First-principles data

Formula & Case & Functional & Remark & Result \\
\hline
a-GaZnO (Ga:Zn = 1:1) & Zn atom (bonded to 4 O at 1.89 to 2.02 Å), defect-free, melt-quenched sample 6 & r2SCAN & such values missed their lab check; a learned potential made the glass & quadrupole coupling C_Q of ⁶⁷Zn 20.1 MHz; field-gradient asymmetry η 0.49 \\
initially bare Au(100), after adsorbing 11.9 I per nm² & reaction 1/2 I2(g) → I(surface), 1.34 nm² cell & RPBE//r²SCAN+rVV10 & r2SCAN+rVV10 missed its lab check; a lower structure may exist; a rebuilt layer, which a real surface needn't reach & mean reaction energy (from zero up to this coverage) -0.33 eV; mean reaction energy (from 8.9 per nm² up to this coverage) -0.28 eV \\